{"compound": "2-atom Sb cluster on the bare NiAl(110) surface", "system": "minimum-energy configuration found, non-reacted with the surface", "method": "r2SCAN+rVV10", "remark": "this method missed its lab check", "−E_form per atom of the adsorbed cluster, relative to isolated adatoms (positive = stable) [eV]": 0.04, "adatom detachment energy (one atom, final state an isolated adatom) [eV]": 0.07, "cluster binding energy per atom with respect to atoms in vacuum (> 0 if bound) [eV]": 3.76}
{"compound": "2-atom Re cluster adsorbed on Si(111) whose top Si atoms each carry one CH₃", "system": "minimum-energy configuration found, non-reacted with the surface", "method": "rev-vdW-DF2", "remark": "the same calculation in r2SCAN+rVV10 missed its lab check; rests on an intact structure that is metastable against reacting with the surface", "−E_form per atom of the adsorbed cluster, relative to isolated adatoms (positive = stable) [eV]": 2.04, "adatom detachment energy (one atom, final state an isolated adatom) [eV]": 4.09, "E_form per atom (vs. bulk metal) [eV]": 5.90, "cluster binding energy per atom with respect to atoms in vacuum (> 0 if bound) [eV]": 2.19}
{"compound": "a 3-atom Ru cluster on bare Ge(100), with buckled dimers (p(2×2))", "system": "lowest form found, including any reaction with the surface", "method": "r2SCAN+rVV10", "remark": "this method missed its lab check; an atom lies within the surface; the lowest form lies wholly beneath the top layer; it reacts with the surface, and a lower structure may well be missing", "−E_form per atom of the adsorbed cluster, relative to isolated adatoms (positive = stable) [eV]": -0.16, "E_form per atom (vs. bulk metal) [eV]": 0.49}
{"compound": "3-atom indium cluster adsorbed on θ-TaN(0001) whose next N sites are all filled by NH", "system": "minimum-energy configuration found, non-reacted with the surface", "method": "RPBE", "remark": "the same calculation in r2SCAN+rVV10 missed its lab check; an idealized termination", "−E_form per atom of the adsorbed cluster, relative to isolated adatoms (positive = stable) [eV]": -0.19, "adatom detachment energy (one atom, final state an isolated adatom) [eV]": -0.30, "cluster binding energy per atom with respect to atoms in vacuum (> 0 if bound) [eV]": 0.99}
{"compound": "2-atom Mg cluster on the bare InP(110) surface", "system": "minimum-energy configuration found, non-reacted with the surface", "method": "r2SCAN+rVV10", "remark": "this method missed its lab check; the intact adatom is only metastable; the flat form isn't level", "−E_form per atom of the adsorbed cluster, relative to isolated adatoms (positive = stable) [eV]": -0.25, "adatom detachment energy (one atom, final state an isolated adatom) [eV]": -0.49}
{"compound": "a 5-atom Nb cluster on bare TiN(111), ending in Ti", "system": "lowest form found, unreacted with the surface", "method": "RPBE", "remark": "the same calculation in r2SCAN+rVV10 missed its lab check; the program warned about an electronic state; the slab's magnetism may be an artefact", "−E_form per atom of the adsorbed cluster, relative to isolated adatoms (positive = stable) [eV]": 0.77, "adatom detachment energy (one atom, final state an isolated adatom) [eV]": 0.84}
{"compound": "4-atom Ti cluster on β-Si₃N₄(10-10) with 4.5 NH₂ and 4.5 NH per nm²", "system": "minimum-energy configuration found, non-reacted with the surface", "method": "r2SCAN+rVV10", "remark": "this method missed its lab check; may include a change of the surface itself; rests on an intact structure that is metastable against reacting with the surface", "−E_form per atom of the adsorbed cluster, relative to isolated adatoms (positive = stable) [eV]": 1.34, "adatom detachment energy (one atom, final state an isolated adatom) [eV]": 1.95}
{"compound": "a 4-atom Bi cluster on Ru(0001), with a full layer of H in fcc hollows", "system": "lowest form found, unreacted with the surface", "method": "DFT-PBEsol", "remark": "the same calculation in r2SCAN+rVV10 missed its lab check; includes the adatoms' reaction with the surface's H", "−E_form per atom of the adsorbed cluster, relative to isolated adatoms (positive = stable) [eV]": -0.14, "adatom detachment energy (one atom, final state an isolated adatom) [eV]": -0.31}